Computed values

Task: estimate the r²SCAN+rVV10 shifted to the HSE06 gap result for orthorhombic Cs₃RuO₃ in Cmcm.
Answer: long-wavelength refractive index 1.94, high-frequency dielectric constant ε_∞ 3.78, refractive index at 589 nm 2.04, optical birefringence (λ → ∞) 0.048, birefringence (λ = 589 nm) 0.082 and direct optical absorption onset E_onset at 1 μm⁻¹ 2.42 eV

Task: estimate the r²SCAN+rVV10 shifted to the HSE06 gap result for orthorhombic TlBr₂Cl in Pnna.
Answer: long-wavelength refractive index 2.22, high-frequency dielectric constant ε_∞ 4.92, refractive index at 589 nm 2.43, optical birefringence (λ → ∞) 0.092, birefringence (λ = 589 nm) 0.077 and direct optical absorption onset E_onset at 1 μm⁻¹ 2.42 eV

Q: What does r²SCAN+rVV10 shifted to the HSE06 gap give for PtPuBr6 in C2/m?
A: The long-wavelength refractive index is 2.84, the high-frequency dielectric constant ε_∞ is 8.07, the optical birefringence (λ → ∞) is 1.537, the birefringence (λ = 589 nm) is 2.167, the direct optical absorption onset E_onset at 1 μm⁻¹ is 1.18 eV and the computed absorption threshold measured from the band-gap energy is 0.02 eV.

Task: estimate the r²SCAN shifted to the HSE06 gap result for Na2CdSi2S6 in Cc.
Answer: long-wavelength refractive index 2.09, high-frequency dielectric constant ε_∞ 4.37, refractive index at 589 nm 2.16, optical birefringence (λ → ∞) 0.022, birefringence (λ = 589 nm) 0.028 and V_d 21

Q: What does r²SCAN+rVV10 shifted to the HSE06 gap give for C2H8Cl5Hg2N in P21/c?
A: The long-wavelength refractive index is 1.81, the high-frequency dielectric constant ε_∞ is 3.26, the refractive index at 589 nm is 1.84, the optical birefringence (λ → ∞) is 0.116, the birefringence (λ = 589 nm) is 0.122 and the V_d is 28.

Task: estimate the r²SCAN+U shifted to the HSE06 gap result for monoclinic Li₄Mn₃Cr(PO₄)₄ in Pm.
Answer: long-wavelength refractive index 1.65, high-frequency dielectric constant ε_∞ 2.73, refractive index at 589 nm 1.67, optical birefringence (λ → ∞) 0.006, birefringence (λ = 589 nm) 0.006 and V_d 67

Task: estimate the r²SCAN+rVV10 shifted to the HSE06 gap result for monoclinic Cs₂RbNpBr₆ in P2₁/c.
Answer: long-wavelength refractive index 1.66, high-frequency dielectric constant ε_∞ 2.74, refractive index at 589 nm 1.68, optical birefringence (λ → ∞) 0.021, birefringence (λ = 589 nm) 0.024 and V_d 40

Q: What does r²SCAN+rVV10 shifted to the HSE06 gap give for trigonal Gd₂TeS₂ in P-3m1?
A: The long-wavelength refractive index is 2.66, the high-frequency dielectric constant ε_∞ is 7.08, the refractive index at 589 nm is 2.89, the optical birefringence (λ → ∞) is 0.030, the birefringence (λ = 589 nm) is 0.050 and the direct optical absorption onset E_onset at 1 μm⁻¹ is 2.76 eV.